tetragonal BaSr₂Ti₃O₉ (P4/mmm), +3% uniaxial strain along [110]; GGA-PBEsol; average electron effective mass: 0.55 m_0
rhombohedral LiBiO₃ (R3̄c); GGA-PBEsol; average electron effective mass: 0.52 m_0
tetragonal ordered AlP₀.₅As₀.₅ (P4̄m2); r²SCAN (remark: doubtful); average electron effective mass: 0.33 m_0
orthorhombic HfGeSi₂O₈ (Imm2), at 5 GPa; AM05; average electron effective mass: 0.39 m_0